Simulation summary

[r2SCAN meta-GGA] Sc2InAlO6 (Cm) (remark: doubtful: it includes the strain energy of another functional's geometry): formation energy = -3.09 eV per atom
[r2SCAN meta-GGA] W2Mo2S7Se (Cm), Sb on the S site (Sb_{S}) (site 4 of 7), 1-in-14 replacement (remark: doubtful: it includes the strain energy of another functional's geometry): substitution energy = 2.81 eV
[MACE-MPA-0 (machine-learned potential)] Al3AsN2 (Cmc21): bulk modulus = 145 GPa
[WC] beta-Ga2O3 (C2/m), Hg substituting for Ga (4-fold site), 25% Hg: net spin moment of the cell = 0.989 μB, largest spin moment on one atom = 0.420 μB